Computed values

| Crystal | Symmetry | Case | Theory | Remark | Result | expt. |
|---|---|---|---|---|---|---|
| BiTi8O7 | Cmmm | - | r2SCAN | the magnetic order is undecided | magnetic moment per atom 0.06 Bohr magnetons per atom | - |
| gallium telluride | R3m | - | HSE06+D3 | - | formation energy from the elements -0.40 eV/atom | GaTe (C2/m): formation enthalpy = -78.8 kJ/mol (298 K, calorimetry) |
| TaRu7 | P-6m2 | - | r2SCAN | - | bulk modulus K 313 GPa | - |
| Y2Ni2Al | Immm | (001) facet, non-spin-polarized | r2SCAN | - | surface energy σ 1.26 J m-2 | - |
| Hg2ZnS3 | Cmc2_1 | temperature: 300, bands: hse06, carriers: electrons, doping: 18 | phonons at Γ and the response to a field (r²SCAN) | - | static dielectric constant ε_s (AMSET input) 15.5; effective polar phonon frequency in energy units 25 meV | - |
| Ti2AlGe3 | Amm2 | - | r²SCAN+rVV10 | - | mass per unit volume 6.01 g/cm3; formation energy ΔE_cp relative to the most competing phases -11 meV atom⁻¹; E_coh per atom 4.80 eV/atom; DOS at E_F 0.30 per eV per atom | - |
| RbAgHfTe3 | P2_1/m | - | HSE06 | - | largest principal value of the lattice thermal conductivity tensor at 300 K (HSE06, phonon BTE) 1.32 W/(m K) | - |
| LiNbO3-type MgTiO3 | R3c | - | r2SCAN | - | aa component of the lattice thermal conductivity tensor at 300 K (BTE with r2SCAN force constants) 12.74 W/(m K); lattice contribution to the thermal conductivity along b at 300 K (Boltzmann transport, r2SCAN meta-GGA) 12.74 W/(m K); κ_L,c(300 K) from DFT (r2SCAN) + phonon BTE 12.19 W/(m K); Λ at κ_cum/κ_L = 0.5 (r2SCAN phonon BTE, 300 K) 31.1 nm; Tr(κ_L)/3 of the isotopically pure material at 300 K (BTE, r2SCAN functional) 12.72 W/(m K); r2SCAN BTE 4ph share of heat-carrying phonon scattering at T = 300 K 4.0 % | MgTiO3 (R-3): thermal conductivity = 7.53 W/(m K) (commercial dielectric ceramic grade) |
| L12 FePd3 | Pm-3m | - | r2SCAN | - | volume 14.4 Å³ per atom | - |
| K2Bi8Se13 | C2/m | - | Meep, on r²SCAN+rVV10 with the gap of HSE06 | - | wire grid polarizer contrast ratio at 193 nm 3.9 dB; optical transmission through the wire-grid polarizer (WGP) at 193 nm 18 % | - |
| CaTm2Te4 | P2/m | - | r2SCAN | - | volume 34.0 Å³ per atom | - |
| Sr3Pd2 | R-3 | - | r²SCAN+rVV10 | - | modulus of rigidity (G) 17 GPa; tensile modulus 43 GPa | - |